| Formula | Functional | Distance to the nearest Ag atom (at the easiest hop's saddle) [Å] | Height above the clean surface's outermost atom (at the easiest hop's saddle) [Å] | Bader charge (at the easiest hop's saddle) [e] | Magnitude of its Hirshfeld spin moment (at the easiest hop's saddle) [μB] |
|---|---|---|---|---|---|
| a single Zr adatom on Ag(111) | r2SCAN+rVV10 | 2.73 | 2.06 | 0.97 | 1.84 |